Simulation summary

Calculations on Au2 O4 Sr1 (#88) (face: (0 0 1)) with r2SCAN+U, with faces that a learned potential relaxed and DFT didn't yield an E_f (5 nm NP, from slabs relaxed by MLIP, not DFT) of -1.144 eV per atom.

Calculations on O12 Pr2 W3 (#15) with HSE06 hybrid DFT (remark: 4f levels left out) yield a theoretical band gap of 5.29 eV.

With r2SCAN0, we obtain for Be31CoO32 (Fmm2) (remark: the magnetic order is undecided) a total magnetic moment per atom of 0.05 μ_B/atom.

With the study of adsorption in the RPA (on RPBE's orbitals and structures), we obtain for a (0001)-oriented surface of Pt1 Ru2 (#166) (sites: 2) a ΔE_RPA(top − best non-top site) for CO of -0.28 eV.

Calculations on a (301)-oriented surface of Al4 Nb2 Tm1 (#139) with r2SCAN+rVV10 yield a work function of 3.92 eV.

With r2SCAN meta-GGA, we obtain for Nb3 S4 (#176) an elongation of the equilibrium crystal habit of 1.19, a flatness of the Wulff polyhedron of 1, a proportion of the equilibrium particle surface occupied by the dominant facet type of 56 %, a mean surface energy of the equilibrium morphology of 0.84 J/m2, a 5 nm particle formation energy of -1.172 eV per atom and a Wulff crystal sphericity of 0.94.

Calculations on Ca2 Ge7 O16 (#117) with HSE06 hybrid DFT yield an enthalpy of formation of -2.00 eV per atom.

With an optimally tuned hybrid (PBE-based), we obtain for O8 Sn1 Ti3 (#71) a tuned fraction of short-range exact exchange of 19.9 % and a Wannier spread Ω of the orbital used for tuning of 1.17 Å².

Calculations on the (331) surface of Lu6Al2C (Fm-3m) with r2SCAN+rVV10 yield a work function of 3.66 eV.

Calculations on a (110)-oriented surface of Be1 Ru2 W1 (#225) with r2SCAN meta-GGA yield a surface energy of 3.16 J/m2.

Calculations on Ni2 O9 V4 (#165) with r2SCAN meta-GGA yield a theoretical density of 5.32 g/cm3, an energy relative to competing phases of 21 meV atom⁻¹ and a cohesive energy per atom of 5.83 eV per atom.

With the study of a defect (r2SCAN, against HSE06's band edges), we obtain for Co_Al in Al7 Ga1 N8 (#8) a defect formation energy (DFE) with E_F at the center of the band gap, under defect-favoring growth conditions of 2.49 eV.

Calculations on Ba1 Ga1 N1 (#12) with r2SCAN+rVV10 yield an elongation of the equilibrium crystal habit of 1.15, a flatness of the Wulff polyhedron of 1.01, a proportion of the equilibrium particle surface occupied by the dominant facet type of 49 %, a mean surface energy of the equilibrium morphology of 0.76 J/m2, a 5 nm particle formation energy of -0.523 eV per atom and a Wulff crystal sphericity of 0.89.

With r2SCAN+rVV10, we obtain for Dy1 Sb1 Se1 Te2 (#160) an incompressibility of 32 GPa.

With r2SCAN+rVV10, we obtain for a (010)-oriented surface of Ni5 Ta1 (#65) (spin polarisation off) a work function of 4.49 eV.

Calculations on a (112)-oriented surface of Cu1 Ge2 Hf1 (#129) with r2SCAN meta-GGA yield a ΔE_ads of undissociated H₂O at the r²SCAN level of -1.09 eV.